Calculated properties

Calculations on Si on B's site in h-BN in P63/mmc (at the measured lattice, charge 0, spin 1/2, about C3v symmetry, nucleus: Si with 3 N at 1.69 Å, part of the defect and with the most spin) with HSE06 yield a net spin within the atom's Voronoi cell of 0.582 electrons, an integrated s spin density inside the atomic PAW sphere of 0.089 electrons, a local p-channel spin population (PAW-sphere projection) of 0.177 electrons and an atomic d spin population ρd (PAW sphere) of 0.014 electrons.

Calculations on InSb (F-43m) at a substitutional Zn doping level of 2.3×10²⁰ cm⁻³ (In-site dopant fraction x = 1.56%) (non-SOC calculation, ordered array of charge-neutral dopants, undoped r2SCAN+rVV10 cell parameters) with r2SCAN (remark: the same calculation in HSE06 missed its lab check) yield an absorption-edge blueshift of 0.253 eV, an optical effective mass of holes m*_opt of 0.368 mₑ and a bare free-carrier plasmon energy of 0.919 eV.

With rev-vdW-DF2, we obtain for the reaction AlCl2* → AlCl* + Cl* on Al/Cu-terminated η2-CuAl(001) (axes b < c < a) an Al–Cl distance in the transition state, breaking bond of 3.27 Å, a magnitude of the imaginary frequency at the transition state in the rigid-slab approximation of 61 1/cm, a transition-state net Bader charge of the adsorbate of -0.96 e and a ZPVE correction to the forward barrier height of -0.02 eV.

With BEEF-vdW on rev-vdW-DF2 geometries, we obtain for an ordered monolayer of the phosphonic acid C4H11O3P (R-PO(OH)2 → RPO3H* + ½ H2, R = butyl) on pristine (110) face of RuAl (1-molecule cell, 3.99 molecules/nm²) (remark: not checked against measurements; r2SCAN+rVV10's magnetism here may be an artefact) a reaction energy per molecule relative to the uncoated surface and gas-phase molecules (negative = favorable) of -1.70 eV and a bare-surface work function Φ0 of 4.90 eV.

Calculations on gaseous Mn(MeCp)(CO) (name: carbonyl(methylcyclopentadienyl)manganese) with CCSD(T)//ωB97X-D3(BJ) (remark: not checked against measurements; spin-contaminated) yield a VIE of 6.34 eV, a vertical electron affinity (VEA) of 0.20 eV, an electron affinity E(optimized neutral) − E(optimized anion) of 0.67 eV and a vertical detachment energy of the anion of 0.90 eV.

With r2SCAN, we obtain for a Zn atom (with a share of the trapped electrons; neighbours O at 1.99, 2.01 and 2.08 Å; nearest metal In at 2.69 Å; 1.78 Å from the defect) at an O vacancy holding one H (charge -1; as H on metal; the missing O was bonded to 1 In and 2 Zn; nearest metals Zn at 1.8 Å, In at 1.9 Å, Zn at 1.9 Å, In at 3.1 Å and Ga at 3.5 Å) in amorphous In-Ga-Zn oxide (In:Ga:Zn = 3:1:2) (remark: a learned potential made the glass; it may ionize in a larger cell; metals trap two of the electrons, and in HSE06 such forms are almost never as stable as charge +1) a gain ΔNs in sphere-integrated s-state occupation, referenced to the same atom in the defect-free system of 0.05.

Calculations on a Zn atom (bonded to 5 O; to 4 O without the defect; 3.49 Å from the defect) at an O vacancy (charge 0; the missing O was bonded to 3 In; nearest metals In at 1.3 Å, In at 1.7 Å, In at 3.4 Å, Zn at 3.5 Å and In at 3.5 Å) in amorphous InZnO_x (In/Zn = 2/1) with LAK on r²SCAN geometries (remark: such values missed their lab check; a learned potential made the glass; the structure isn't a minimum in HSE06; it may ionize in a larger cell; includes a lasting rearrangement of the glass) yield a nuclear quadrupole coupling constant C_Q of ⁶⁷Zn of -20.8 MHz.

With HSE06 ΔSCF on r²SCAN+rVV10 geometries, we obtain for a surface O atom (bonded to H and Ge, and to Al of the adsorbate; level with the adsorbate-free surface's top heavy atom) beside the adsorbed product of the step O-H* + AlMe3 → O-AlMe2* + CH4 on (OH + H)/Ge(100)-(2×1) (one pair per dimer, all OH on one side of the row) (θ = 0.78 nm⁻²) (remark: its lab check passed, but had no case like this; the product may have lower forms) an O 1s binding energy (referenced to the vacuum level of the adsorbate-free surface, calibrated to one measured line) of 537.23 eV.

With ωB97M-V/SMD//B3LYP-D4, we obtain for the aqueous cleavage of the Si-Si bond of SiH(OSiH3)2-SiH3 (a cluster model of silicon's native oxide) by water (helped by NH3) (3 further explicit waters, etchant at 1 mol/L, associative path) (remark: this method missed its lab check) a ΔG‡ at 25 °C (maximum rise in G from the reactants or any prior minimum) of 51.6 kJ mol⁻¹, a log₁₀(k_TST/s⁻¹) per bond (25 °C, [etchant] = 1 M) of 3.8 and a common logarithm of the per-bond second-order rate constant k2 in L mol⁻¹ s⁻¹ (Eyring theory, 25 °C, infinite dilution) of 3.8.

Calculations on layered hexagonal (held flat) Al0.67Sc0.33N with Ti on 8.33% of the cation sites and C on 8.33% of the anion sites (stress-free, one quasi-random Al28Sc16Ti4C4N44 cell) with r²SCAN+rVV10 yield an effective coordination number of N of 4.5, a d_mean(N), bond length of 2.023 Å, an effective coordination number of C of 4.7 and a d_mean(C), bond length of 2.062 Å.

With r²SCAN+rVV10 on rev-vdW-DF2 geometries, we obtain for an ordered monolayer of the thiol C4H10S (R-SH → RS* + ½ H2, R = butyl) on pristine (100) face of ZrN (remark: not checked against measurements; a small difference, which magnifies errors) a ΔE per added molecule (3.18 → 3.82 molecules/nm², ΔE < 0 favorable) of -2.3 eV and a ΔE per added molecule (3.82 → 4.77 molecules/nm², ΔE < 0 favorable) of -2.2 eV.

Calculations on TaCl₅ on clean Al(111) (molecular adsorbate, areal density 0.91 nm⁻²) with rev-vdW-DF2 (remark: the same calculation in r2SCAN+rVV10 missed its lab check) yield an adsorbate binding energy Eb (more negative = stronger binding) of -1.45 eV.

Calculations on a Zn atom (bonded to 5 O; to 4 O without the defect; 3.54 Å from the defect) at an O vacancy with one H 2.6 Å away (charge -1; as H on metal; the missing O was bonded to 2 In and 2 Zn; the metals nearest to the vacant site are Zn at 1.6 Å, In at 1.9 Å, In at 2.1 Å, Zn at 2.5 Å and Zn at 3.5 Å) in amorphous In-Ga-Zn oxide (In:Ga:Zn = 2:1:1) with HSE06 on r²SCAN geometries (remark: such values missed their lab check; a learned potential made the glass; metals trap two of the electrons, and in HSE06 such forms are almost never as stable as charge +1) yield a nuclear quadrupole coupling constant C_Q of ⁶⁷Zn of 13.2 MHz.

With r2SCAN, we obtain for the 13 O atoms (those within 4 Å of the defect) at an O vacancy (charge +2; the missing O was bonded to 3 In and 1 Zn; nearest metals Zn at 2.0 Å, In at 2.2 Å, In at 2.6 Å, Zn at 2.8 Å and In at 3.2 Å) in In-Ga-Zn oxide (amorphous, 2:1:2 metal atomic ratio) (remark: not checked against measurements; a learned potential made the glass; without the cell's charged background, about 0.2 eV higher per unit of positive charge) an initial-state contribution to the mean oxygen 1s binding-energy shift from the same atoms in the absence of the defect of -0.01 eV.

With r²SCAN+rVV10, we obtain for B on Mg's site in Mg3CdTe4 in P-43m (an ordered alloy) (remark: this charge state isn't settled) a r_min(B–Te), charge state q = +1 of 2.34 Å, a displacement of B from the lattice site in charge state +1 of 0.03 Å, a r_min(B–Te), charge state q = 0 of 2.44 Å, a displacement of B from the lattice site in charge state 0 of 0.02 Å, a r_min(B–Te), charge state q = -1 of 2.39 Å and a displacement of B from the lattice site in charge state -1 of 1.62 Å.

With RPBE, we obtain for Ru₂Al₃ in I4/mmm (Os₂Al₃-type, uniaxial tension along [110], other stress components relaxed) (remark: past the first instability in r2SCAN) a Cauchy stress at 10% tensile strain of 20.4 GPa, a Cauchy stress at 12.5% tensile strain of 23.3 GPa, a Cauchy stress at 15% tensile strain of 25.5 GPa, a Cauchy stress at 17.5% tensile strain of 27.1 GPa, a Cauchy stress at 20% tensile strain of 28.3 GPa and a Cauchy stress at 22.5% tensile strain of 29.0 GPa.